DFT results

## TlZn4Sb3O12 (R3)
r2SCAN meta-GGA results
formation energy per atom: -1.57 eV per atom

## ordered MgIn1.5Ga0.5 (No. 25)
r2SCAN meta-GGA results
formation energy per atom: -0.05 eV per atom

## ZnIn2 (I4/mcm)
r2SCAN meta-GGA results
formation energy per atom: 0.03 eV per atom

## NbHfMg2N4 (No. 10)
r2SCAN meta-GGA results
formation energy per atom: -1.42 eV per atom

## CaMg2Zn2Sn2 (R-3m)
r2SCAN meta-GGA results
formation energy per atom: -0.28 eV per atom

## C17H13BrClNO (No. 2)
r2SCAN+rVV10 results
formation energy per atom: -0.08 eV per atom

## ZnNi3Y2 (No. 194)
r2SCAN meta-GGA results
formation energy per atom: -0.37 eV per atom

## CoNi2Ir (Cm)
r2SCAN meta-GGA results
formation energy per atom: 0.03 eV per atom